DFT results

[ReO3(H2PO4)(H2O)2] species in an aqueous medium, distorted octahedral, singlet, ligand bound by 1 phosphoryl O, protonated at phosphoryl O ×2; ligand, in any protonation state: phosphate by ωB97M-V/SMD//B3LYP-D4 with no outer waters -> HOMO energy level (E_HOMO) -11.224 eV, LUMO energy level (E_LUMO, potentially a diffuse state) -0.631 eV, continuum-model energy of solvation -155.8 kJ/mol, electric dipole moment 11.37 D